HgMn8Ta3 in P3m1 was studied in rev-vdW-DF2, where its N(E) within ~0.4 eV of EF equals 1.207 states/eV per atom, its spin polarisation of the electronic states near the Fermi level equals 1.70 % and its maximum atom-resolved spin moment equals 0.638 μB.
Within r2SCAN meta-GGA, ZnAu2PdY4 in R-3m (-1% uniaxial strain along [11-20]) is found to have an atomic volume of 22.5 Å³ per atom.
Sr2CuZn2Sb3 in P63/mmc was studied in r2SCAN meta-GGA, where its atomic volume equals 26.9 Å³ per atom.
InNi2Y2 in Immm was studied in MACE-MPA-0 (machine-learned potential), where its atomic volume equals 20.2 Å³ per atom.
Ni4PtCo2Fe in Pmmm was studied in r2SCAN meta-GGA, where its incompressibility equals 214 GPa.
HfZr3S6Se2 in P3m1 was studied in DFT-LDA (remark: doubtful: it includes the strain energy of another functional's geometry), where its formation energy equals -1.59 eV/atom.
C46H44N6Se2 in P-1 was studied in HSE06+D3(BJ), where its calculated bandgap equals 1.19 eV.
NbNO2F6 in C2/m was studied in DD-RSH-CAM, where its calculated bandgap equals 10.17 eV.
C5H4N2O2 in P21/m (-2% uniaxial strain along [010]) was studied in r2SCAN+D3(BJ) (remark: doubtful), where its CBM effective mass equals 3.01 m_0.
Mg4GaPb5 in P4/mmm was studied in optB88-vdW (remark: doubtful: it includes the strain energy of another functional's geometry), where its formation energy equals -0.03 eV/atom.
Within GGA-PBEsol, ScCl3 in P63/m is found to have an incompressibility of 11 GPa.
Within GGA-PBEsol, LaPtAuIn2 in P4/nmm is found to have a formation energy of -0.67 eV/atom.